First-principles data

We ran DD-PBE0 on HSE06 geometries on Mg on the Al site paired with Mg on the Al site in w-aluminium nitride (charge -1, spin 1/2, about Cs symmetry, nucleus: N with 3 Al at 1.85 to 1.87 Å and 1 Mg at 2.06 Å, 3.12 Å from the atom with the most spin) and found that its isotropic ¹⁴N hfcc is 4.87 MHz, its nitrogen-14 anisotropic hyperfine parameter (A∥ − a)/2 is 4.27 MHz, its ¹⁴N NQCC is 0.44 MHz and its spin-up minus spin-down electron count in the atom's Voronoi cell is 0.080 electrons. We ran r2SCAN on HSE06 geometries on a N-on-B antisite in cubic boron nitride (charge +1, spin 1/2, about C3v symmetry, nucleus: N with 3 B at 1.51 Å, with the most spin) (remark: in a test radical the isotropic part was over 25% off the all-electron value) and found that its isotropic ¹⁴N hfcc is 85.4 MHz and its nitrogen-14 anisotropic hyperfine parameter (A∥ − a)/2 is 31.8 MHz. We ran HSE on interstitial Ir in wurtzite GaN (space group P63mc) (charge +2, spin 1/2, about Cs symmetry, nucleus: N with 4 Ga at 1.89 to 1.95 Å, 4.05 Å from the atom with the most spin) (remark: this charge is never the stable one) and found that its isotropic ¹⁴N hfcc is 7.50 MHz, its nitrogen-14 anisotropic hyperfine parameter (A∥ − a)/2 is 2.15 MHz, its ¹⁴N NQCC is 0.59 MHz, its η is 0.47, its spin-up minus spin-down electron count in the atom's Voronoi cell is 0.040 electrons and its s-orbital spin population in the atom's PAW sphere is 0.003 electrons. We ran HSE on Mg on the Si site paired with a Si-on-N antisite in beta-trisilicon tetranitride (charge 0, spin 1/2, on the N site with 3 Si at a mean 1.73 Å, about Cs symmetry, nucleus: N with 3 Si at 1.75 to 1.87 Å and 1 Mg at 2.18 Å, 3.17 Å from the atom with the most spin) and found that its isotropic ¹⁴N hfcc is 6.20 MHz, its nitrogen-14 anisotropic hyperfine parameter (A∥ − a)/2 is 0.57 MHz, its ¹⁴N NQCC is -1.38 MHz, its η is 0.60, its spin-up minus spin-down electron count in the atom's Voronoi cell is 0.015 electrons and its s-orbital spin population in the atom's PAW sphere is 0.002 electrons.